DFT results

crystal, space group, system, measured, method, remark, result
Zn3Al3Ga2, R-3m, -, -, r2SCAN meta-GGA, -, formation energy from the elements 0.07 eV/atom
KLiMnCl6, P312, -, -, HSE06 hybrid DFT, -, largest local magnetic moment (spin contribution) 3.235 μ_B
EuIrSn2 (001), Cmcm, slab thickness = 3.7 Å, -, HSE06 hybrid DFT, doubtful, electron work function 4.20 eV
RhPdZnGa, -, "slab cut parallel to the (110) plane, film thickness ~8 Å", -, HSE06 hybrid DFT, -, calculated band gap E_g 0.00 eV
In2AlAs3, P63mc, "neutral As-on-In antisite (site 2 of 2), 36-atom cell, from the pure elements", -, r2SCAN+D3(BJ), -, defect formation energy 1.96 eV
SrAgIn2 (11-20), R-3m, slab thickness = 7.0 Å, -, PET-MAD-S 1.6 (machine-learned potential), -, surface energy 0.74 J/m^2
InSe3, P1, "2D slab, 1L", -, mTASK, doubtful, EA 3.34 eV
La6NSe3S2, C2/m, "(010) surface, 12.3 Å film", -, BEEF-vdW, doubtful: it includes the strain energy of another functional's geometry, surface energy 0.90 J/m^2
CuSe2Cl, P21/c, "2D slab, 5 monolayers", -, r2SCAN+D3(BJ)-ATM, -, valence band maximum below the vacuum level 5.71 eV
In2Ga3Al2Sb7, Imm2, -, -, HSE12, -, calculated largest spacing between adjacent energy levels near the Fermi level 1.050 eV; calculated HOMO-LUMO energy gap ΔE_HL 1.050 eV
TlAlI4, P21/c, -, -, HSE06 hybrid DFT, -, calculated largest spacing between adjacent energy levels near the Fermi level 4.423 eV; calculated HOMO-LUMO energy gap ΔE_HL 4.423 eV
Ga3Al2P4Sb, Imm2, "Ga(Al)⁰ center (next to 2 P and 2 Sb), 50 atoms/cell", -, DFT (PBEsol), -, calculated largest spacing between adjacent energy levels near the Fermi level 0.706 eV; calculated HOMO-LUMO energy gap ΔE_HL 0.706 eV
Ag3Al, C2/c, -, "Ag3Al (Mn type (cP20), P4332): density = 8.7 g/cm³", r2SCAN meta-GGA, -, cell parameter a 9.975 angstrom; cell length b 5.670 angstrom; unit-cell parameter c 5.086 angstrom; ρ 8.710 g/cc; average nearest-neighbor distance ⟨d_NN⟩ 2.760 angstrom; conventional unit cell angle β 111.6 °
Ti4AgZn, -, "slab cut parallel to the (110) plane, ~8 Å thick, outermost Ag replaced by Li", -, r2SCAN meta-GGA, "doubtful: the cells may be in different spin or electronic states, so their differences needn't come from the stated change", electron work function 3.86 eV
V3Te, Pm-3n, -, -, MS0, -, "near-Fermi-level density of states (DOS, window half-width ≈ 0.4 eV) 0.613 states/eV per atom"
NbRhAu, I4mm, -, -, HSE06 hybrid DFT, -, "near-Fermi-level density of states (DOS, window half-width ≈ 0.4 eV) 0.434 states/eV per atom"